Calculations on rock-salt HfB (space group Fm-3m) with DFT (PBEsol) yield a density of states within about 0.2 eV of the Fermi level of 0.539 states/eV per atom, a mean Fermi velocity of 6.865 10⁵ m/s, a shear modulus (Hill average) of 92.09 GPa, a Young's modulus (Hill average) of 236.5 GPa, an elastic constant C11 of 423.7 GPa and an elastic constant C12 of 61.72 GPa.
With SCAN, we obtain for δ-TiH<sub>2</sub> (space group Fm-3m) (at 1.5 GPa) a density of states within about 0.2 eV of the Fermi level of 0.537 states/eV per atom and a mean Fermi velocity of 2.006 10⁵ m/s.
With DFT (PBEsol), we obtain for Hf2TiZrN4 (space group I-4m2) a density of states within about 0.2 eV of the Fermi level of 0.349 states/eV per atom, a shear modulus (Hill average) of 170.4 GPa, a Young's modulus (Hill average) of 424.6 GPa, an elastic constant C11 of 609.4 GPa, an elastic constant C12 of 114.8 GPa and an elastic constant C13 of 114.1 GPa.
With PBE+rVV10L, we obtain for Ti2PtAl (space group P3m1) a density of states within about 0.2 eV of the Fermi level of 0.771 states/eV per atom and a mean Fermi velocity of 2.476 10⁵ m/s.
With DFT (PBEsol), we obtain for AlB2-type NbB2 (space group P6/mmm) (at 4 GPa) a density of states within about 0.2 eV of the Fermi level of 0.330 states/eV per atom, a mean Fermi velocity of 8.402 10⁵ m/s, a shear modulus (Hill average) of 228.7 GPa, a Young's modulus (Hill average) of 553.7 GPa, an elastic constant C11 of 645.1 GPa and an elastic constant C12 of 132.6 GPa. When NbB2 (P6/mmm) at ambient pressure is measured, the Young's modulus is 630 GPa.
Calculations on gamma-VH<sub>2</sub> (space group Fm-3m) with DFT (r2SCAN) yield a density of states within about 0.2 eV of the Fermi level of 0.448 states/eV per atom and a mean Fermi velocity of 3.559 10⁵ m/s.
Calculations on L21 AlPd<sub>2</sub>Sc with DFT (PBEsol) yield a density of states within about 0.2 eV of the Fermi level of 0.474 states/eV per atom, a mean Fermi velocity of 6.353 10⁵ m/s, a shear modulus (Hill average) of 42.35 GPa, a Young's modulus (Hill average) of 115.8 GPa, an elastic constant C11 of 181.1 GPa and an elastic constant C12 of 128.3 GPa.
With DFT (PBE), we obtain for Ge (+1.5% biaxial strain in the (001) plane, other dimensions held) (remark: doubtful) a density of states within about 0.2 eV of the Fermi level of 0.039 states/eV per atom.
Calculations on Pd<sub>2</sub>La (space group P6/mmm) with PW91 yield a density of states within about 0.2 eV of the Fermi level of 0.600 states/eV per atom and a mean Fermi velocity of 4.293 10⁵ m/s.
With DFT (PBE), we obtain for α-NiS a density of states within about 0.2 eV of the Fermi level of 0.668 states/eV per atom, a mean Fermi velocity of 3.554 10⁵ m/s, a Drude plasma energy (mean over directions) of 4.448 eV, a Drude plasma energy (in the basal plane) of 3.823 eV, a Drude plasma energy (along c) of 5.489 eV and a resistivity times mean free path, ρλ (mean over directions) of 11.30 10⁻¹⁶ Ω m².
With DFT (PBEsol), we obtain for Heusler SnPt<sub>2</sub>Sc a density of states within about 0.2 eV of the Fermi level of 0.512 states/eV per atom, a mean Fermi velocity of 6.410 10⁵ m/s, an elastic constant C11 of 157.6 GPa, an elastic constant C12 of 165.3 GPa and an elastic constant C44 of 58.15 GPa.
Calculations on VNbTi<sub>2</sub>N<sub>4</sub> (space group Cmmm) with DFT (r2SCAN) yield a density of states within about 0.2 eV of the Fermi level of 0.497 states/eV per atom.
With DFT (r2SCAN), we obtain for TiZrGe (space group R3m) a density of states within about 0.2 eV of the Fermi level of 0.493 states/eV per atom and a mean Fermi velocity of 2.328 10⁵ m/s.
With DFT (PBEsol), we obtain for hcp Cd a density of states within about 0.2 eV of the Fermi level of 0.284 states/eV per atom, a mean Fermi velocity of 11.84 10⁵ m/s, a shear modulus (Hill average) of 10.37 GPa, a Young's modulus (Hill average) of 29.42 GPa, an elastic constant C11 of 84.55 GPa and an elastic constant C12 of 54.81 GPa. Experiment gives it a shear modulus of 25 GPa (0 K), a Young's modulus of 49.9 GPa (A3), a C11 of 114.5 GPa (hcp, single crystal, 300 K, adiabatic) and a C12 of 39.5 GPa (hcp, single crystal, 300 K, adiabatic).
With SCAN, we obtain for FeSi-type ReSi a density of states within about 0.2 eV of the Fermi level of 0.615 states/eV per atom.
With DFT (PBE), we obtain for HfTa2C3 (space group P-3m1) a density of states within about 0.2 eV of the Fermi level of 0.260 states/eV per atom.
With DFT (PBEsol), we obtain for NaAlGe (space group P4/nmm) a density of states within about 0.2 eV of the Fermi level of 0.146 states/eV per atom, a Drude plasma energy (mean over directions) of 1.899 eV, a Drude plasma energy (in the basal plane) of 2.305 eV, a resistivity times mean free path, ρλ (mean over directions) of 65.51 10⁻¹⁶ Ω m² and a resistivity times mean free path, ρλ (in the basal plane) of 45.83 10⁻¹⁶ Ω m².
With rev-vdW-DF2, we obtain for L12 InAg<sub>3</sub> (remark: doubtful) a density of states within about 0.2 eV of the Fermi level of 0.293 states/eV per atom.
Calculations on NiSi2 (space group Fm-3m) (-2.25% uniaxial strain along [001], other dimensions held) with vdW-DF yield a density of states within about 0.2 eV of the Fermi level of 0.304 states/eV per atom, a mean Fermi velocity of 7.117 10⁵ m/s, an energy relative to the unstrained cell of 3.171 meV/atom and a uniaxial stress, positive in tension of -3.293 GPa.
Calculations on MoRu5 (space group P-6m2) with DFT (PBE) yield a density of states within about 0.2 eV of the Fermi level of 0.969 states/eV per atom.
With DFT-LDA, we obtain for B19 IrW (space group Pmma) (+0.75% biaxial strain in the (001) plane) a density of states within about 0.2 eV of the Fermi level of 0.609 states/eV per atom and a mean Fermi velocity of 5.914 10⁵ m/s.
Calculations on TiHf<sub>2</sub>CN<sub>2</sub> (space group P-3m1) (on the lattice of Hf2ZrCN2) with RPBE yield a density of states within about 0.2 eV of the Fermi level of 0.363 states/eV per atom.
Calculations on rock-salt HfC (space group Fm-3m) (+0.5% biaxial strain in the (110) plane) with DFT (PBEsol) yield a density of states within about 0.2 eV of the Fermi level of 0.145 states/eV per atom, a Drude plasma energy (mean over directions) of 3.541 eV, a resistivity times mean free path, ρλ (mean over directions) of 27.04 10⁻¹⁶ Ω m², an energy relative to the unstrained cell of 1.050 meV/atom and a mean in-plane stress, positive in tension of 2.747 GPa.
With SCAN, we obtain for A15 Mo<sub>3</sub>Si a density of states within about 0.2 eV of the Fermi level of 0.460 states/eV per atom.
Calculations on WTiN<sub>2</sub> (space group P-6m2) (on the lattice of HfWN2) with DFT (PBE) yield a density of states within about 0.2 eV of the Fermi level of 0.136 states/eV per atom.
With DFT (PBEsol), we obtain for Ti (space group P6/mmm) (remark: doubtful: the average over energy may be far from the value at the Fermi level itself, and can even change the other way) a density of states within about 0.2 eV of the Fermi level of 0.968 states/eV per atom.
Calculations on InTe (space group Fm-3m) with PBEsol+SOC yield a density of states within about 0.2 eV of the Fermi level of 0.456 states/eV per atom and a mean Fermi velocity of 10.10 10⁵ m/s.
Calculations on CsCl-type AlCo with DFT (PBE) yield a density of states within about 0.2 eV of the Fermi level of 0.441 states/eV per atom, a mean Fermi velocity of 3.130 10⁵ m/s, a shear modulus (Hill average) of 109.4 GPa, a Young's modulus (Hill average) of 272.8 GPa, an elastic constant C11 of 279.8 GPa and an elastic constant C12 of 129.7 GPa. In experiments on it, the Young's modulus is 294 GPa (B2).
With optB86b-vdW, we obtain for CuAgIrRu (space group P3m1) a density of states within about 0.2 eV of the Fermi level of 0.778 states/eV per atom and a mean Fermi velocity of 4.627 10⁵ m/s.
Calculations on D022 Al<sub>3</sub>Nb (space group I4/mmm) (at 15 GPa) with DFT (r2SCAN) (remark: doubtful) yield a density of states within about 0.2 eV of the Fermi level of 0.101 states/eV per atom.
With PBE+SOC, we obtain for ZnNaSb (space group P4/nmm) (at 1 GPa) a density of states within about 0.2 eV of the Fermi level of 0.091 states/eV per atom.
With DFT (PBE), we obtain for WIrGe2 (space group Fm-3m) a density of states within about 0.2 eV of the Fermi level of 0.566 states/eV per atom, a mean Fermi velocity of 4.963 10⁵ m/s, a Drude plasma energy (mean over directions) of 5.625 eV and a resistivity times mean free path, ρλ (mean over directions) of 9.690 10⁻¹⁶ Ω m².